[PBEsol] tetragonal MnFe₃Co₃Pt (P4mm) (remark: not the ground state): unit-cell parameter a = 3.571 Å, c = 7.276 Å
[SevenNet-l3i5 (machine-learned potential)] tetragonal GaAl₂N₃(100) surface (I4̄m2), 6.3 Å film: E_surf = 2.03 J/m2
[LDA] cubic Ti₆Rh₇Al₁₆ (Fm3̄m), Pt-on-Rh substitution (site 1 of 2), 1 in 7: density of states N(E) averaged over approximately E_F ± 0.4 eV = 0.473 states/eV per atom
[r2SCAN+SOC] hexagonal CaHgSn(101̄0) surface (P6₃mc), 8.3 Å film (remark: doubtful: it includes the strain energy of another functional's geometry): E_surf = 0.99 J/m2
[BLYP] Bi2SSeI2, Cl substituting for I (site 2 of 2) in a sheet, 1 in 12 (remark: doubtful): IP = 5.81 eV
[HSE06] HfSn3O8 (P2): E_mix (ref. SnO₂ and HfO₂, both Pbcn) = 10.03 meV per atom
[PBEsol] tetragonal Sr₈AuP₅ (I4̄), neutral missing Sr atom (site 1 of 2), 28-atom cell (remark: doubtful: the moment doesn't fit the electron count, so bands are partly filled on this k-mesh): net spin magnetisation per cell = 1.196 Bohr magnetons, largest on-site spin moment = 0.197 Bohr magnetons
[r2SCAN+D4] monoclinic CdZn₅S₅Se (Cm), neutral missing S atom (site 5 of 5), 36-atom cell, from the pure elements: formation energy E_f = 3.83 eV
[WC] monoclinic MgZn₃S₂Te₂ (Pm): electron band mass = 0.14 m₀
[vdW-DF3-opt2] monoclinic In₆Al₂Sb₃P₃As₂ (Cm) (remark: doubtful: it includes the strain energy of another functional's geometry): E_mix (ref. In₃AlP₃As and In₃AlSb₃As, both Amm2) = 40.97 meV per atom
[r2SCAN] tetragonal BaZnAlSi₂(100) surface (I4̄m2), 8.9 Å film: average nearest-neighbor distance ⟨d_NN⟩ = 2.680 Å, slab thickness between the outermost nuclei = 7.114 Å, shortest interatomic distance d_min = 2.449 Å
[vdW-DF] monoclinic Lu₂SiO₅ (lutetium orthosilicate) (P2₁/c), H-on-O substitution (site 2 of 5), 1 in 20 (remark: doubtful: it includes the strain energy of another functional's geometry): substitution energy E_sub = 6.61 eV